r²SCAN with half a core hole predicts that an O atom (of a hydroxyl; neighbours In at 2.18 Å (which has 6 O), In at 2.20 Å (5 O), Zn at 2.33 Å (5 O); H at 0.983 Å; 0.98 Å from the defect) at interstitial H (charge +1; as a hydroxyl; nearest metals In at 2.5 Å, In at 2.7 Å, Zn at 2.8 Å, In at 2.9 Å and In at 3.0 Å) in amorphous In-Ga-Zn-O (In:Ga:Zn = 5:1:3) (remark: such values missed their lab check; a learned potential made the glass) has an O K-edge absorption onset shift relative to the same atom without the defect of 1.98 eV and an O K-edge NEXAFS centroid shift referenced to the same atom without the defect of 1.42 eV.
scalar-relativistic PBE0 gives the Mn + Au system (two neutral atoms in free space) (lowest-energy state found, with respect to the isolated atoms) (remark: not checked against measurements) an interaction energy at a separation of 2.2 Å of -1.688 eV.
LAK on r²SCAN geometries gives an O atom (bonded to 3 In and 1 Zn; 2.36 Å from the defect) at interstitial H (charge -1; as H on metal; nearest metals In at 1.9 Å, In at 1.9 Å, Zn at 2.7 Å, In at 3.2 Å and In at 3.3 Å) in amorphous In-Ga-Zn oxide (In:Ga:Zn = 3:2:1) (remark: such values missed their lab check; a learned potential made the glass; usually not the lowest form at this charge) a ¹⁷O quadrupole coupling constant (C_Q) of -1.60 MHz.
ωB97M-V/SMD//B3LYP-D4 predicts that the intermediate in the aqueous cleavage of the Si-H bond of SiH2F-H by OH⁻ (3 further explicit waters, etchant at 1 mol/L, associative path; at this point: adduct) has a Wiberg bond index of the Si–H bond to the leaving group of 0.89, a partial charge on the central Si from IAO population analysis of 1.07 e, a partial charge on the leaving hydrogen from intrinsic atomic orbital analysis of -0.23 e and a bond order (Wiberg) of the new Si–O linkage of 0.47.
r²SCAN-D4//ωB97X-D3(BJ) predicts that the gas-phase dissociative ionization e⁻ + GaMe2(OtBu) → GaMe(OtBu) + CH3⁺ + 2 e⁻ (remark: not checked against measurements) has a thermodynamic threshold energy at 0 K of 13.02 eV.
scalar-relativistic MP2 predicts that the S + Ru system (two neutral atoms in free space) (energies in the center-of-mass system, collision at zero impact parameter, lowest state found) (remark: not checked against measurements) has a r$_{min}$ at 3000 eV of 0.3723 Å.
ωB97X-D3(BJ) gives gaseous InCl3(OMe2) (name: trichloro(dimethyl ether)indium) a charge on the In atom from Hirshfeld population analysis (HPA) of 0.56 e, a least positive Hirshfeld charge at a single Cl center of -0.28 e, a maximum Hirshfeld atomic charge q$_{max}$(Cl) of -0.26 e and a Hirshfeld charge on the dimethyl ether ligand of 0.24 e.
RPBE//r²SCAN+rVV10 gives the reaction Ge2H6(g) → GeH3* + GeH3* (dissociative adsorption) at two bonded surface atoms (bare Ge and bare Ge) on otherwise H-saturated Ge(110) (in-plane supercell area 1.36 nm²) (remark: not checked against measurements) an adsorption energy before reaction, E(adsorbed) − E(separated) of 0.22 eV and a ΔE$_{rxn}$ from the separated reactants to the product, at the most favourable site found of -0.79 eV.